Simulation summary

Crystal  Space group  Theory  Elastic-constant Debye temperature T$_D$ [K]
Cd$_3$Zn$_3$S$_4$Se$_2$  P1  PET-OMat-S (machine-learned potential)  250.8
Sr$_3$BaSb$_2$O  I4mm  DFT (PBEsol)  237.9